| crystal | space group | case | method | remark | result |
|---|---|---|---|---|---|
| Cd2STe | P3m1 | - | MACE-MPA-0 (machine-learned potential) | - | lowest optical phonon at the zone centre (negative if imaginary) 35.79 cm⁻¹ |
| N3 Nb1 Ta1 Ti1 | Imm2, no. 44 | ε_biax = +3.6% in the (010) plane | SevenNet-0 (machine-learned potential) | - | volume 11 Å³/atom |
| ordered Hf0.5Ti0.5O2 | I-4m2, no. 119 | ε_biax = +1.2% in the (001) plane | PBEsol | - | volume 13 Å³/atom |
| ordered Ge1.5Si1.5N4 | R-3m, no. 166 | - | PBE | doubtful: it includes the strain energy of another functional's geometry | formation energy -0.4 eV/atom |
| F2 O1 Sn2 | C2/m, no. 12 | ε_biax = +0.5% in the (001) plane | rev-vdW-DF2 | - | longest distance from O to its first shell of neighbours 2.126 Å; strain normal to the (001) plane -0.373 % |
| InGa5As6 | P3m1 | - | r2SCAN | - | lowest optical phonon at the zone centre (negative if imaginary) 35.54 cm⁻¹ |
| aluminum nitride | - | applied [0001]–[11-20] shear of +3.6% | LDA | - | hole mass (harmonic mean over directions) 0.723 m_e; energy relative to the unstrained cell 4.778 meV/atom; shear stress 4.139 GPa |
| HfZrO3Te | Pmm2 | - | PBE0@PBE | - | theoretical smallest direct gap 2.384 eV |
| Ni1 Pt1 Si1 | F-43m, no. 216 | at 2.5 gigapascals | LDA | - | lowest optical phonon at the zone centre (negative if imaginary) 205.8 cm⁻¹ |
| B1 In1 N2 | Aem2, no. 39 | - | r²SCAN+rVV10 | - | volume 11 Å³/atom |
| Ga1 In1 Se1 Te1 | R3m, no. 160 | - | SevenNet-0+D3(BJ) (machine-learned potential) | - | formation energy -0.4 eV/atom |
| Co1 Pd1 Si2 | P2_1, no. 4 | ε_biax = +1.6% in the (001) plane | PBE | - | lattice constant a 4.714 Å; lattice constant b 4.738 Å; lattice constant c 4.566 Å; density 7.218 g/cm³; mean distance to the nearest neighbour 2.399 Å; shortest distance from Co to its first shell of neighbours 2.371 Å |